Calculated properties

With HSE06+D3, we obtain for Ga$_{2}$O$_{11}$Si$_{4}$ (P$\bar{1}$, #2) (at the lattice parameters of Al$_{2}$Si$_{4}$O$_{11}$) a calculated minimum vertical band gap of 5.749 eV.